First-principles data

## H-passivated Si(111), one H per top Si, reaction Si-H* + SiMe3(NMe2) → Si-SiMe3* + HNMe2 (ligand exchange on a hydrogen-ended surface), cell cross-section 1.15 nm² parallel to the surface
r2SCAN+rVV10 results
length of the new Si-Si bond in the product: 2.39 Å